Calculated properties

| compound | space group | case | functional | remark | result |
|---|---|---|---|---|---|
| rutile TiO2 | P42/mnm | Ag on Ti's site, charge +1 | r²SCAN | such values missed their lab check, which had only other elements; metastable, as the same atoms form a lower defect | initial-state chemical shift of the Ti 2p binding energy with respect to the defect-free host, averaged over 2 atoms located 3.0 Å from the center of the defect -0.03 eV |
| substitutional Ir on the Ta site in amorphous Ta$_{50}$N$_{32}$O$_{18}$ | - | averaged over sites | PBEsol on r2SCAN geometries | not checked against measurements; a learned potential made the glass; only 1 site gave a value; sites were chosen for an easy hop of the host's atom | vacancy-assisted diffusion activation energy measured from the Ta self-diffusion value (difference of migration barriers, less the binding to the vacancy) 0.13 eV |
| AlSb (F-43m) with Ge on 6.25% of the Sb sites (1.1×10²¹ cm⁻³) | - | periodic array of neutral dopants, at the undoped r2SCAN+rVV10 lattice, no spin-orbit coupling | r²SCAN | not checked against measurements | CBM-referenced L-valley energy of the dopant-free host 0.229 eV; doping-induced change in the conduction valley offset E$_L$ − E$_c$ -0.016 eV; CBM-referenced Gamma-valley energy of the dopant-free host 0.626 eV; Gamma-valley energy shift with respect to the CB edge due to doping -0.052 eV |
| amorphous oxide of Ga and Zn in the atomic ratio 5:1 | - | O atom (bonded to 2 Ga and 1 Zn; 3.94 Å from the defect) at interstitial H (charge +1; as a hydroxyl; nearest metals Ga at 2.4 Å, Ga at 2.4 Å, Ga at 2.6 Å, Zn at 2.7 Å and Zn at 3.1 Å) | HSE06 on r2SCAN geometries | such values missed their lab check; a learned potential made the glass; the sign means little, as η is near 1 | ¹⁷O C_Q -3.99 MHz |
| conversion of adsorbed CH$_3$OH to adsorbed CH$_2$OH plus adsorbed hydrogen on Ru(10$\bar{1}$5) covered beforehand by 1.2 DMPD per nm² | - | 1.69 nm² cell, dmpd: 2,4-dimethylpentadienyl | harmonic transition-state theory on optB88-vdW//rev-vdW-DF2 | the same calculation in rev-vdW-DF2 missed its lab check on clean surfaces' barriers; any barrier to entering the layer is left out | log10 of the reactive sticking probability at 300 °C, assuming no blocking by the layer -0.2 |
| amorphous oxide of In and Ga in the atomic ratio 1:1 | - | O atom (bonded to 1 In and 2 Ga; 2.75 Å from the defect) at an O vacancy with one H 2.6 Å away (charge -1; as H on metal; the missing O was bonded to 2 In and 1 Ga; the metals nearest to the vacant site are Ga at 1.6 Å, In at 1.9 Å, In at 2.0 Å, Ga at 3.6 Å and In at 3.7 Å) | r²SCAN | not checked against measurements; a learned potential made the glass; metals trap two of the electrons, and in HSE06 such forms are almost never as stable as charge +1; without the cell's charged background, about 0.2 eV higher per unit of positive charge; with the core hole its sign may differ | initial-state O 1s binding energy relative to the average for oxygen in the defect-free film 0.00 eV; O 1s binding energy shift without final-state effects, relative to the same atom in the absence of the defect -0.24 eV |
| cubic O$_3$Y$_2$ | - | (O$_{\mathrm{i}}$–Hf$_{\mathrm{Y}}$) defect complex, charge +1, C1 symmetry, atom: the defect's O, with 1 O, 1 Hf and 2 Y as neighbours | r²SCAN | - | Einstein frequency along the stiffest axis (all other atoms fixed) 687 cm⁻¹; single-atom vibrational frequency along the axis of intermediate stiffness with all other atoms frozen 476 cm⁻¹; lowest vibrational wavenumber from the single-atom partial Hessian (all other atoms frozen) 291 cm⁻¹ |
| gaseous InF3(C2H4) | - | name: (ethylene)trifluoroindium | binary-encounter-Bethe (BEB) theory on Hartree-Fock orbitals with an ωB97M-V threshold | this method missed its lab check | total electron ionization (EI) cross-section maximum 10.5 Å² |
| lone Ru atom adsorbed on Ag(111) with both in-plane lattice constants expanded by 1.5% | - | - | transition-state theory on RPBE with r2SCAN+rVV10's prefactor | not checked against measurements; only a scale, as the barrier is under 3 kT | jump rate per path along the easiest diffusion direction at 25 °C 8e+11 s⁻¹; jump rate per path along the easiest diffusion direction at 100 °C 9.3e+11 s⁻¹; jump rate per path along the easiest diffusion direction at 250 °C 1.1e+12 s⁻¹; jump rate per path along the easiest diffusion direction at 400 °C 1.2e+12 s⁻¹ |
| rearranged form of amorphous Si$_3$N$_4$ with F and NH, after adsorbing 1.7 HF per nm² | - | lateral cell area of 1.16 nm² | r2SCAN+rVV10 | a rebuilt layer, which a real surface needn't reach; one patch of a glass that a learned potential made | VBM of the upper half of the slab vs. vacuum -6.27 eV; vacuum-referenced CBM projected on the upper half of the slab -1.76 eV |
| zero-bias junction of FE Hf$_{0.5}$Zr$_{0.5}$O$_2$(001) (Pca2_1) with Ta-terminated TaN(111) on both sides | - | 8 cation planes thick, ordered alloy, rock-salt TaN strained to fit the film, abrupt single-domain model, polarization counted from cubic fluorite, with 1/2 O added and 1/2 H added for each outermost cation at its top interface, polarized away from the top interface | TASK on r2SCAN+rVV10 geometries | not checked against measurements; an electrode reconstructed | electric field across the film thickness (negative when opposing the polarisation) 9.5 MV/cm |
| near-interfacial O_i defect in an a-HfO$_2$/a-In$_2$O$_3$ stack | - | at a depth of 2.3 Å in amorphous In$_2$O$_3$ from interface 2, bonded to 1 In + 1 O for q = +2 and to 3 In for q = -2 | HSE06 | one site in one model; one charge is only metastable; the glass itself may hold the carrier; the defect moves or rebonds away from this site; not converged with the cell's size; its depth differs with its charge; this method missed its lab check; includes rebonding | mass-weighted displacement ΔQ between charge states 0 and -1 19.0 amu^½ Å |
| RhSi | No. 62 | zirconium diffusion by exchange with a vacancy, substitutional on the Rh site, paired with a Rh vacancy, b < a < c setting, chemical potentials limited by the elemental phases or spontaneous vacancy formation, competing compounds neglected | PBEsol on r2SCAN geometries | the same calculation in r2SCAN missed its lab check; may not be converged with the cell's size; an upper bound; diffusion in real samples may be far faster | Q with thermal equilibrium vacancies (Rh-rich limit) 5.16 eV; Q with thermal equilibrium vacancies (Si-rich limit) 3.39 eV |
| isolated Ir adatom at the A step of stepped Os(0001) (square microfacet) | - | - | GGA-PBEsol | the same calculation in r2SCAN+rVV10 missed its lab check on metal adatoms | step-foot adsorption energy, E$_{ads}$ = E(slab+atom) − E(slab) − E(atom) -8.652 eV |
| H-terminated Ge(111) (one H per surface Ge atom) | - | band of the rock of CH3 bonded to Si (the highest in wavenumber of 3 such; 3 modes per cell) at the reacting site after the step Ge-H* + SiMe3(NMe2) → Ge-SiMe3* + HNMe2, lateral cell size 1.2 nm² | r2SCAN+rVV10 | the product may have lower forms | intensity-weighted mean harmonic frequency 848 cm⁻¹; harmonic wavenumber after deuteration (H → D) 701 cm⁻¹ |
| bare tetragonal SrTiO3(001), TiO2-ended | - | ordered monolayer of the thiol C6H6S (R-SH → RS* + H*, R = phenyl, H* on a surface anion), molecules packed at 2.2 per nm², 2 to a cell | rev-vdW-DF2 | not checked against measurements | monolayer formation energy per molecule from the uncoated substrate and the vapor (negative values favorable) -1.65 eV; monolayer formation energy per unit area from the uncoated surface and the gas (negative if favourable) -3.6 eV/nm² |